DFT results

Al5Ni(10-10) surface (P-3m1, no. 164), 4.9 Å film by LDA → vacuum work function 4.23 eV
Al2Ba2GaIn5 (P-4m2, no. 115) by WC → calculated energy band gap 0.00 eV
O4ScTa (Pmn2_1, no. 31) by HSE06 → atomic volume 19.4 A^3/atom
AlCo3Sc2, film, in (10-10) orientation,, about 9 Å thick (on the ordered crystal's own axes) by PBEsol → vacuum work function 3.49 eV
CdO3Sn(001) surface (Pnma, no. 62), 11.0 Å film by HSE06 → electron affinity χ 5.31 eV
Ti3Ru4Al (I4/mmm), (100) surface, 10.7 Å film by SOGGA → density of states within about 0.2 eV of the Fermi energy 0.614 states/eV per atom
Al3V2 (C2/m, no. 12) by r2SCAN → length of lattice vector a 9.147 Å, cell parameter along the b axis 3.377 Å, unit-cell edge length c 6.427 Å
Ag2KPSe4(100) surface (I-42m, no. 121), 3.4 Å film by HISS (remark: doubtful: it includes the strain energy of another functional's geometry) → γ_surf 0.17 J m-2
Cd3Mg2S2Se3(010) surface (Cm, no. 8), 4.2 Å film by PBEsol → E_vac − E_VBM 6.10 eV
Lu5OSn3 (Fmmm, no. 69), neutral point defect V_{O}, 36-atom cell, from the pure elements by HSE06 (remark: doubtful: it includes the strain energy of another functional's geometry) → formation energy 6.25 eV
Ir8W(001) surface (I4/mmm, no. 139), 5.8 Å film by r2SCAN → calculated energy band gap 0.00 eV
Ca2Pd6Si(0001) surface (R-3m, no. 166), 10.1 Å film by r2SCAN → vacuum work function 4.48 eV
PRhTa (Pnma, no. 62) by vdW-DF2 (remark: doubtful: it includes the strain energy of another functional's geometry) → formation enthalpy -0.40 eV atom⁻¹
Cu8In (I4/mmm, no. 139) by TM (remark: doubtful: it includes the strain energy of another functional's geometry) → formation enthalpy 0.01 eV atom⁻¹
MgPt2SnSr (I-4m2, no. 119), neutral point defect Mg_{Pt}, 25-atom cell, from the pure elements by HSE06 (remark: doubtful: it includes the strain energy of another functional's geometry) → formation energy 1.90 eV
CdHg5SeTe5 (P1), I substituting for Te (site 1 of 5), 1 in 10 by HSE06 → calculated electronic gap between occupied and empty levels 0.000 eV